We ran r²SCAN on an O atom (bonded to 1 In and 2 Ga; 2.83 Å from the defect) at interstitial H (charge -1; as H on metal; nearest metals Ga at 1.6 Å, Zn at 1.8 Å, Ga at 3.1 Å, In at 3.2 Å and Ga at 3.3 Å) in amorphous InGaZnO_x (In/Ga/Zn molar ratio 1/3/2) (remark: such values missed their lab check; a learned potential made the glass; usually not the lowest form at this charge) and found that its NQCC C_Q for ¹⁷O is 5.12 MHz and its EFG tensor asymmetry is 0.14. When an O atom (of a hydroxyl; neighbours Ga at 2.10 Å (which has 5 O), In at 2.18 Å (5 O), In at 2.32 Å (6 O); H at 0.976 Å; 0.98 Å from the defect) at interstitial H (charge -1; as a hydroxyl; nearest metals Ga at 2.5 Å, Ga at 2.6 Å, In at 2.6 Å, Ga at 2.8 Å and In at 2.8 Å) in indium gallium oxide (amorphous, 1 In per 2 Ga) is calculated with HSE06 on r2SCAN geometries (remark: such values missed their lab check; a learned potential made the glass; metals trap two of the electrons, and in HSE06 such forms are almost never as stable as charge +1; includes a lasting rearrangement of the glass), the NQCC C_Q for ¹⁷O is -5.73 MHz and the EFG tensor asymmetry is 0.36.